Calculated properties

With G0W0 from r2SCAN, before the exciton, we obtain for scheelite-type hafnium germanate a one-shot GW bandgap before subtracting the exciton binding energy of 6.91 eV. Calculations on BaO6TeZr (space group P-31c) with G0W0 from r2SCAN, before the exciton yield a one-shot GW bandgap before subtracting the exciton binding energy of 5.47 eV. Calculations on MgNaSb (space group P4/nmm) with G0W0 from r2SCAN, before the exciton yield a one-shot GW bandgap before subtracting the exciton binding energy of 2.13 eV. Calculations on GeIn2Se (space group I-42d) with G0W0 from r2SCAN, before the exciton yield a one-shot GW bandgap before subtracting the exciton binding energy of 0.39 eV. Calculations on calcium tellurite (space group P2_1) with G0W0 from r2SCAN, before the exciton yield a one-shot GW bandgap before subtracting the exciton binding energy of 5.21 eV. With G0W0 from r2SCAN, before the exciton, we obtain for BaHgO2 (space group R-3m) a one-shot GW bandgap before subtracting the exciton binding energy of 4.62 eV. Calculations on As2Mo2O12Sr (space group P2_1/c) with G0W0 from r2SCAN, before the exciton yield a one-shot GW bandgap before subtracting the exciton binding energy of 5.28 eV. Calculations on strontium hexaaluminate (SrAl12O19) with G0W0 from r2SCAN, before the exciton yield a one-shot GW bandgap before subtracting the exciton binding energy of 8.00 eV. Calculations on BaLa2O5Pt (space group P4/mbm) with G0W0 from r2SCAN, before the exciton yield a one-shot GW bandgap before subtracting the exciton binding energy of 3.97 eV. Calculations on Ga2GeMgN4 (space group I-42m) with G0W0 from r2SCAN, before the exciton yield a one-shot GW bandgap before subtracting the exciton binding energy of 3.79 eV. Calculations on SrAlSiN3 (space group Cc) with G0W0 from r2SCAN, before the exciton yield a one-shot GW bandgap before subtracting the exciton binding energy of 5.30 eV. With G0W0 from r2SCAN, before the exciton, we obtain for N3PSi (space group P2_1) a one-shot GW bandgap before subtracting the exciton binding energy of 6.72 eV.